Q: What does r²SCAN give for the (001) facet of CuTiSb (I4/mmm) (13.4 Å thick)?
A: The density of states within about 0.2 eV of the Fermi energy is 0.660 states/eV per atom.

Q: What does PBEsol give for MnUBa2O6 (Fm-3m)?
A: The maximum site-projected spin moment is 3.730 μ_B.

Task: estimate the HSE06 result for the (100) facet of AuZr2C (Cmcm) (8.1 Å thick).
Answer: vacuum work function 3.4 eV

Q: What does PBEsol give for Zn_Co in L21 SnCo2Mn (1 out of 16)?
A: The density of states within about 0.4 eV of the Fermi energy is 0.476 states/eV per atom, the spin polarization P close to the Fermi level is 35.31 % and the maximum site-projected spin moment is 3.156 μ_B.

Task: estimate the HSE06+D3 result for an ultrathin sheet of BiCuSeTe (R-3m) (2 monolayers).
Answer: calculated lowest direct band-gap energy E_dir 0.987 eV

Task: estimate the HISS result for a neutral S-on-Al antisite in RbAlS2 (Ama2) (48-atom cell).
Answer: calculated largest gap near EF 2.347 eV, calculated energy gap between occupied and unoccupied states 1.433 eV, cell spin magnetic moment 1 μ_B and maximum site-projected spin moment 0.311 μ_B

Task: estimate the optB86b-vdW result for a film, in (010) orientation, of Ga3PAs2 (approximately 10 Å in thickness, {10-10}-oriented in the parent hexagonal frame, antimony in place of the outermost arsenic).
Answer: electron affinity χ 4.0 eV

Task: estimate the r²SCAN result for the (010) surface of Sc6As5Se (C2/m) (5.7 Å film).
Answer: vacuum work function 4.0 eV

Task: estimate the AM05 result for Ni2AuCuSn4 (P-3m1) (remark: doubtful: it includes the strain energy of another functional's geometry).
Answer: E_f -0.1 eV atom⁻¹

Q: What does PBEsol give for a film, in (001) orientation, of PtScMg (around 8 Å in thickness, indices relative to the ordered structure's axes, outermost Sc exchanged for Ti)?
A: The mean nearest-neighbour distance is 2.578 Å, the distance between the outermost atomic planes is 6.100 Å and the first-neighbor distance from a substitutional site to the film's host atoms is 2.473 Å.

Task: estimate the r2SCAN+rVV10 result for Cu_Cr[0] in CrCu2Se4 (I-42m) (35-atom supercell).
Answer: average outward displacement of the defect's nearest neighbors 0.068 Å and largest displacement magnitude among host-lattice atoms 0.118 Å

Task: estimate the r²SCAN result for Va_Mn[0] in Al2Mn2LaC (P4/mmm) (24-atom supercell) (remark: doubtful: the cells may be in different spin or electronic states, so their differences needn't come from the stated change).
Answer: density of states within about 0.4 eV of the Fermi energy 0.498 states/eV per atom and spin polarization P close to the Fermi level -12.27 %

Q: What does PBEsol give for Cs3KH4S2Se2 (P1)?
A: The calculated band-gap energy is 2.7 eV.

Task: estimate the HSE06 result for Cr_La[0] in CrLaF6 (Fm-3m) (32-atom supercell).
Answer: average outward displacement of the defect's nearest neighbors -0.270 Å and largest displacement magnitude among host-lattice atoms 0.270 Å

Q: What does r²SCAN give for Ti_Al[0] in γ-AlTi (32-atom supercell)?
A: The density of states within about 0.4 eV of the Fermi energy is 0.875 states/eV per atom.

Task: estimate the rMS-RPBEl result for Ga_Al[0] (8-fold site) in Al2GaAu3 (P21/m) (24-atom supercell, referenced to the pure elements) (remark: doubtful: it includes the strain energy of another functional's geometry).
Answer: ΔEf 0.4 eV